First-principles data

formula	system	theory	remark	result
polar o-HfO2 with 12.5% of the cations replaced by Y and 3.12% of the O sites left vacant as compensation	(111)-oriented film at -2% biaxial strain, single Hf28Y4O62 special quasirandom structure, lowest unconstrained polarization-switching path found for 32 formula units	HSE06 on r2SCAN+rVV10 geometries	-	computed bandgap (at the transition state) 5.0 eV
P21/c-phase HfO2 with 12.5% of cation sites Al, 6.25% of cation sites Si and 3.12% of O sites vacant to compensate charge	fully relaxed, single Hf26Al4Si2O62 SQS	HSE06 on r2SCAN+rVV10 geometries	not checked against measurements	computed bandgap (counting any defect levels) 5.8 eV
Y/H co-substituted polar orthorhombic ZrO2, Y at 6.25% of the cation sublattice and H at 3.12% of the anion sublattice	fully relaxed, single Zr30Y2O62H2 SQS	HSE06	not checked against measurements	computed bandgap (counting any defect levels) 5.5 eV
vacancy-compensated Ti-doped Zn0.67Mg0.33O in the layered hexagonal phase, kept flat, with 4.17% Ti and 4.17% vacancies per cation site	fully relaxed, single Zn28Mg16Ti2O48 SQS	r²SCAN	the same calculation in HSE06 missed its lab check	computed bandgap (counting any defect levels) 2.1 eV
a bilayer of α-In2Se3-type In2S3 (fourfold side down) on α-In2Se3-type In2S3 (fourfold side up) in AcBbA BcCaB stacking	at +2% biaxial strain, sites lettered from the bottom, anions in capitals	HSE06 on r2SCAN+rVV10 geometries	not checked against measurements; a layer's own planes slip at some shifts, so it may keep its form only by symmetry	computed bandgap 1.7 eV
(Mg, Si) co-doped layered hexagonal AlN with 16.7% Mg and 16.7% Si on the cation sites, layers held flat	pinned to the wurtzite polymorph's (0001) surface mesh, biaxial in-plane strain of -3%, cation disorder from a single Al32Mg8Si8N48 SQS	r²SCAN	the same calculation in HSE06 missed its lab check	computed bandgap (counting any defect levels) 3.1 eV
polar orthorhombic (Pca21) Hf0.5Zr0.5O2 with Be on 3.12% of the cation sites and compensating vacancies on 1.56% of the O sites	clamped to the polar phase's (111) plane at -2% biaxial strain, in its own lowest orientation, one quasi-random Zr16Hf15BeO63 cell	HSE06 on r2SCAN+rVV10 geometries	not checked against measurements	computed bandgap (counting any defect levels) 5.5 eV
polar orthorhombic (Pca21) Hf0.5Zr0.5O2 with Ge on 3.12% of the cation sites and Ce on 3.12% of the cation sites	stress-free, one quasi-random Hf15Zr15GeCeO64 cell, uniform polarization reversal with oxygen crossing the cation planes, through Pbcm	HSE06 on r2SCAN+rVV10 geometries	-	computed bandgap (at the transition state) 4.0 eV
an antiparallel bilayer of H-WTe2 on SnS2 in AbC BaB stacking	sites lettered from the bottom, anions in capitals, strained to a common lattice	rev-vdW-DF2 with spin-orbit coupling	not checked against measurements; rough, as the gap is nearly or fully closed; a negative gap means that bands overlap	computed bandgap -0.2 eV
monolayer ZrS2 on a polar monolayer of CuInP2Se6	√3×√3 on 1×1 cells, rotated by 30°, the polar layer strained to fit, the polar layer's dipole away from ZrS2, which lies on its side without the Cu	HSE06 on r2SCAN+rVV10 geometries	not checked against measurements	computed bandgap 1.3 eV
zinc blende AlN co-doped with 4.17% Mg and 4.17% Ge on the cation sites	fully relaxed, single Al44Mg2Ge2N48 SQS	GGA-PBEsol	the same calculation in HSE06 missed its lab check	computed bandgap (counting any defect levels) 2.3 eV
a bilayer of GaSe-type GaInS2 (S-In-Ga-S from the bottom) on GaSe in AbbA BaaB stacking	sites lettered from the bottom, anions in capitals, strained to a common lattice	HSE06 on r2SCAN+rVV10 geometries	not checked against measurements	computed bandgap 2.0 eV